Calculated properties

Crystal & Method & Remark & Result \\
\hline
Au (100)/AlO2H (100) interface & r2SCAN+rVV10 with HSE06 band edges & this method failed a lab check: a barrier's change between two metals on one substrate & n-type Schottky barrier height 4.25 eV; p-type Schottky barrier height 3.60 eV \\
GeSb2Te4 (0001) deposited on SiC (110) [F-43m] & r2SCAN+rVV10 & - & W_sep 0.760 J/m²; shortest film–substrate distance 2.20 angstrom; interface dipole -0.608 eV \\
film of GaSe (0001) [P63/mmc] on MgTiO3 (0001) & r2SCAN+rVV10 with HSE06 band edges & - & valence band discontinuity ΔE_v (positive if higher in GaSe) 1.57 eV; conduction band discontinuity ΔE_c (positive if higher in GaSe) -1.91 eV \\
P4/nmm BiOF(001) on P63/mmc GaS(0001) & r2SCAN+rVV10 & - & W_sep 0.282 J/m²; shortest film–substrate distance 2.96 angstrom; interface dipole 0.118 eV \\
RuB2 (100) deposited on CaZn2P2 (0001) & r2SCAN+rVV10 & - & shortest film–substrate distance 2.07 angstrom; interface dipole 1.31 eV \\
TaN (10-10) [P-62m]/Ga2Te5 (100) interface & r2SCAN+rVV10 with HSE06 band edges & this method failed a lab check: a barrier's change between two metals on one substrate & n-type Schottky barrier height 0.773 eV \\
Bi2GeO5 (100) deposited on TlCl (110), fit 3 & r2SCAN+rVV10 & - & W_sep 0.478 J/m²; shortest film–substrate distance 2.56 angstrom; interface dipole 0.897 eV \\
vertical WSeTe/PbI2 heterostructure of monolayers & r2SCAN+rVV10 with HSE06 band edges & - & conduction band discontinuity ΔE_c (positive if higher in WSeTe) 1.08 eV \\